Simulation summary

- monoclinic SnSi₄C₂Ge₃ (Cm), (001) in-plane biaxial strain of +2%, no out-of-plane cell relaxation: r2SCAN N(E) within ~0.2 eV of E_F 0.033 states/eV per atom, E_strained − E_unstrained 10.85 meV atom⁻¹, mean in-plane stress (negative in compression) 4.753 GPa
- orthorhombic VNbSe₄ (Cmmm): PBEsol N(E) within ~0.2 eV of E_F 0.726 states/eV per atom, electron spin polarization in an energy window around E_F 14.56 %, max. atomic spin moment m_s 0.347 μ_B
- orthorhombic AlIn₃Sb₂Bi₂ (Fmm2), +2% uniaxial strain parallel to [010]: PBEsol N(E) within ~0.2 eV of E_F 0.322 states/eV per atom
- hexagonal Ru₅Pt₃ (P6̄m2), +1.6% isotropic strain within the (0001) plane: SCAN N(E) within ~0.2 eV of E_F 1.099 states/eV per atom
- Fe3Co5 (Amm2): PBEsol N(E) within ~0.2 eV of E_F 1.163 states/eV per atom, max. atomic spin moment m_s 2.469 μ_B
- cubic ReO₃, 10 GPa: optB88-vdW (remark: doubtful) N(E) within ~0.2 eV of E_F 0.211 states/eV per atom
- rhombohedral ScAlCO (R3m), 20 GPa: r2SCAN (remark: doubtful) N(E) within ~0.2 eV of E_F 0.043 states/eV per atom
- HfN (P63/mmc), started as NiAs type: RPBE N(E) within ~0.2 eV of E_F 0.366 states/eV per atom, Fermi-surface average of v_F 5.050 10⁵ m/s
- WZrS2Te2 (P-6m2): r2SCAN+rVV10 N(E) within ~0.2 eV of E_F 0.559 states/eV per atom
- tetragonal CuPt (P4/mmm), 1.5 GPa: PBE (remark: doubtful) N(E) within ~0.2 eV of E_F 0.889 states/eV per atom
- Y3TiO6 (P-62m), +2% biaxial strain in the (0001) plane: PBEsol N(E) within ~0.2 eV of E_F 0.448 states/eV per atom, electron spin polarization in an energy window around E_F 69.78 %, max. atomic spin moment m_s 0.493 μ_B, E_strained − E_unstrained 5.577 meV atom⁻¹, mean in-plane stress (negative in compression) 2.765 GPa
- orthorhombic Ta₂S₅ (Cmmm): PBE N(E) within ~0.2 eV of E_F 0.551 states/eV per atom, modulus of rigidity (Hill average) 31.82 GPa, Hill Young's modulus E_H 83.91 GPa
- MnCo2TiO6 (R3): PBEsol N(E) within ~0.2 eV of E_F 0.608 states/eV per atom, electron spin polarization in an energy window around E_F -99.97 %, max. atomic spin moment m_s 2.482 μ_B
- tetragonal NbRu (P4/mmm): PBE N(E) within ~0.2 eV of E_F 1.219 states/eV per atom, Fermi-surface average of v_F 4.428 10⁵ m/s
- HfMoTiN3 (Imm2): PBE N(E) within ~0.2 eV of E_F 0.402 states/eV per atom
- tetragonal MnNi₂Cu₂ (I4/mmm): PBE N(E) within ~0.2 eV of E_F 1.152 states/eV per atom, electron spin polarization in an energy window around E_F -49.14 %, max. atomic spin moment m_s 2.820 μ_B
- rhombohedral PdLiAl₄ (R3̄m), 7.5 GPa: LDA N(E) within ~0.2 eV of E_F 0.350 states/eV per atom
- monoclinic ordered W₀.₄Mo₀.₆ (C2/m), +1.5% uniaxial strain parallel to [100]: PBE N(E) within ~0.2 eV of E_F 0.548 states/eV per atom
- orthorhombic Cu₃Sn (Pmmn), +1.6% isotropic strain within the (001) plane: PBE+D3(BJ) N(E) within ~0.2 eV of E_F 0.260 states/eV per atom
- cubic InWO₃ (Pm3̄m), -1.5% uniaxial strain parallel to [001]: PBEsol (remark: doubtful) N(E) within ~0.2 eV of E_F 0.241 states/eV per atom
- monoclinic Si₂CGe (Pm): PBEsol N(E) within ~0.2 eV of E_F 0.170 states/eV per atom
- ZrTiVSi3 (Amm2), +2.25% shear strain between [001] and [010]: r2SCAN N(E) within ~0.2 eV of E_F 0.418 states/eV per atom, E_strained − E_unstrained 2.756 meV atom⁻¹, σ_shear 2.535 GPa
- WC-type NbN, -1.5% isotropic strain within the (0001) plane: PBEsol N(E) within ~0.2 eV of E_F 0.109 states/eV per atom, E_strained − E_unstrained 12.11 meV atom⁻¹, mean in-plane stress (negative in compression) -12.20 GPa
- CuO (P63mc): r2SCAN N(E) within ~0.2 eV of E_F 1.087 states/eV per atom, Fermi-surface average of v_F 2.368 10⁵ m/s
- rhombohedral LaTaP₂F₂ (R3̄m): PBE (remark: doubtful) N(E) within ~0.2 eV of E_F 0.059 states/eV per atom
- hcp Lu, +3% isotropic strain within the (0001) plane: r2SCAN N(E) within ~0.2 eV of E_F 1.679 states/eV per atom, Fermi-surface average of v_F 3.001 10⁵ m/s, mean in-plane stress (negative in compression) 3.079 GPa
- AgSbCl4 (P-1): PBE N(E) within ~0.2 eV of E_F 0.602 states/eV per atom
- Pt2Mo-type MoNi₂, +1% isotropic strain within the (001) plane: PBE N(E) within ~0.2 eV of E_F 0.747 states/eV per atom, Fermi-surface average of v_F 3.777 10⁵ m/s, E_strained − E_unstrained 3.106 meV atom⁻¹, mean in-plane stress (negative in compression) 3.994 GPa
- monoclinic HfNbSe₄ (P2/m), 1 GPa: r2SCAN+D3(BJ) N(E) within ~0.2 eV of E_F 0.400 states/eV per atom
- tetragonal La₂MnHfO₆ (P4/mmm): PBE N(E) within ~0.2 eV of E_F 0.392 states/eV per atom, electron spin polarization in an energy window around E_F -47.42 %, max. atomic spin moment m_s 2.770 μ_B
- monoclinic HfMoS₅ (Pm): PBE N(E) within ~0.2 eV of E_F 0.412 states/eV per atom
- GeSb2SeTe3 (R3m): rev-vdW-DF2 (remark: doubtful) N(E) within ~0.2 eV of E_F 0.198 states/eV per atom